First-principles data

With PET-OMat-S (machine-learned potential), we obtain for RuPd3Pt2Si3 [Amm2] a lowest zone-centre optic mode frequency (negative when imaginary) of 54.65 cm⁻¹. With hybrid DFT (HSE06), we obtain for CsK2RhO2 [I4/mmm] (+2% biaxial strain in the (001) plane) a maximum atom-resolved spin moment of 1.466 μ_B, a strain energy per atom of 2.180 meV/atom and a mean in-plane stress (negative in compression) of 0.829 GPa. Calculations on hexagonal Ni3N [P6_322] (ε_biax = +1% in the (10-10) plane) with PBEsol+DMFT yield a maximum dynamically screened moment of a d shell in the paramagnetic state of 0.098 μ_B, a maximum instantaneous local moment of a d shell of 1.074 μ_B and a mass enhancement factor of 1.554. With SevenNet-0 (machine-learned potential), we obtain for MnIr2Si [Fm-3m] (remark: without LO-TO splitting) a highest optical phonon frequency at Γ of 255 cm⁻¹. Calculations on HfSHCl [R3m] with rev-vdW-DF2 yield a B_0 of 52 GPa. With r2SCAN+rVV10, we obtain for LaPtAlGe [Cmcm] a density of states within about 0.2 eV of the Fermi energy of 0.580 states/eV per atom. Calculations on hexagonal LuIrAl [P-62m] (ε_biax = -3.6% in the (0001) plane) with DFT (r2SCAN) yield a lowest zone-centre optic mode frequency (negative when imaginary) of 74.01 cm⁻¹. With r2SCAN+rVV10, we obtain for WMo2S2Se2Te2 [P3m1] a cell volume per atom of 21.9 Å3/atom.